Formula & Space group & System & Functional & Remark & Result \\
\hline
monoclinic Sr$_5$AgO$_6$ & C2/m & - & GAM & - & density of states within about 0.4 eV of the Fermi level 0.424 states/eV per atom \\
Mn2IrCo2PtGa2 & P-4m2 & neutral Ir-on-Co antisite (site 2 of 2), 32-atom cell & BEEF-vdW & - & density of states within about 0.4 eV of the Fermi level 0.394 states/eV per atom; spin polarisation near the Fermi level 61.79 %; net spin moment of the cell 36.39 μB; largest spin moment on one atom 3.304 μB \\
cubic TaIrCo$_4$ & F$\bar{4}$3m & Fe$_{Co}$, 1 out of 16 & HSE & doubtful: the cells may be in different spin or electronic states, so their differences needn't come from the stated change & density of states within about 0.4 eV of the Fermi level 0.310 states/eV per atom; spin polarisation near the Fermi level -51.65 % \\
orthorhombic TaW$_3$N$_4$ & Pmm2 & Va$_{N}^{×}$ (site 3 of 4), cell size N$_{atoms}$ = 32 & r²SCAN+D3(BJ)-ATM+SOC & - & density of states within about 0.4 eV of the Fermi level 0.405 states/eV per atom \\
rhombohedral SnGe$_3$Si$_{10}$ & R3m & - & r²SCAN & - & density of states within about 0.4 eV of the Fermi level 0.073 states/eV per atom \\
tetragonal Mg$_3$Sc$_4$Cu & P4/mmm & - & GGA-PBEsol & - & density of states within about 0.4 eV of the Fermi level 1.080 states/eV per atom \\
YIrSn & Pnma & Pt substituting for Ir, 1 in 8 & GGA-PBEsol & - & density of states within about 0.4 eV of the Fermi level 0.556 states/eV per atom \\
tetragonal indium bismuthide & P4/nmm & P$_{Bi}$, x_P = 12.5% & GGA-PBEsol & - & density of states within about 0.4 eV of the Fermi level 0.344 states/eV per atom \\
hexagonal ScAl$_2$ & P6$_3$/mmc & Ta$_{Sc}$, 1 out of 12 & LDA & - & density of states within about 0.4 eV of the Fermi level 0.572 states/eV per atom \\
NiCu6Al & P4/mmm & - & WC & - & density of states within about 0.4 eV of the Fermi level 0.379 states/eV per atom \\
monoclinic Fe$_4$RhPt & P2/m & - & LDA & - & density of states within about 0.4 eV of the Fermi level 1.023 states/eV per atom; spin polarisation near the Fermi level -43.45 %; largest spin moment on one atom 2.739 μB \\
tetragonal Zr$_8$Pt$_2$In$_3$Ga$_3$ & I4/mmm & - & vdW-DF2 & doubtful: the cells may differ in a second way, such as a distortion that only some of them made, so their differences needn't come from the stated change & density of states within about 0.4 eV of the Fermi level 0.709 states/eV per atom \\
trigonal Pt$_2$In$_3$ & P$\bar{3}$m1 & Au$_{Pt}$, 1 out of 18 & vdW-DF3-opt1 & - & density of states within about 0.4 eV of the Fermi level 0.251 states/eV per atom \\
keithconnite (Pd$_{20}$Te$_7$) & - & Cd$_{Pd}$ (site 3 of 4), 1 out of 20 & r²SCAN+rVV10 & - & density of states within about 0.4 eV of the Fermi level 0.419 states/eV per atom \\
hexagonal Hf$_3$Cu$_4$Si$_2$ & P$\bar{6}$2m & Va$_{Cu}^{×}$ (9-fold site), cell size N$_{atoms}$ = 27 & r²SCAN+SOC & - & density of states within about 0.4 eV of the Fermi level 0.348 states/eV per atom \\
A15 Nb3Sn & Pm-3n & - & HSE & - & density of states within about 0.4 eV of the Fermi level 0.955 states/eV per atom \\